At the PET-MAD-S 1.6 (machine-learned potential) level, monoclinic AlI2P2Sb [P2/m] (remark: doubtful: it relaxed to a cell whose proportions differ from the given one's by over 8%) shows a volume per atom of 27 Å3/atom.